Calculated properties

Compound, Space group, System, Method, Remark, Result
4H-SiC, P63mc, "Nb on Si's site, 4H polytype, quasi-cubic (k) Si site, charge -1, 2 unpaired electrons, no free-carrier scattering, averaged over directions", HSE06 (partly with r2SCAN force constants) + T-matrix and Boltzmann transport, "the same calculation in r2SCAN missed its lab check on dopants that give free carriers; the defect's scattering is probably a little low; leaves out scattering by the defect's spin or reorientation; rough, as its electronic state depends on the k-points", "lattice thermal conductivity κ_L (300 K, 1e17 defects/cm³) 466 W/(m·K); lattice thermal conductivity at 300 K for a defect concentration of 1 × 10¹⁸ cm⁻³ 432 W/(m·K); κ_ph (T = 300 K, n_def = 1 × 10¹⁹ cm⁻³) 327 W/(m·K); κ_ph (T = 300 K, N_def = 1 × 10²⁰ cm⁻³) 170 W/(m·K)"
ZnInGaO4, R3m, "Co on In's site, ordered model, charge +1, 1 unpaired electron, no free-carrier scattering, 1e20 defects/cm³, averaged over directions", PBEsol (partly with r2SCAN force constants) + T-matrix and Boltzmann transport, "the same calculation in r2SCAN missed its lab check on dopants that give free carriers; the defect's scattering is probably a little low; leaves out scattering by the defect's spin or reorientation; the change in the bonds probably reaches beyond the atoms calculated; the real, disordered material conducts heat much less well; sensitive to a small gap between the defect's levels", phonon thermal conductivity at 300 K with defect-induced force-constant changes but no mass difference 20.3 W/(m·K)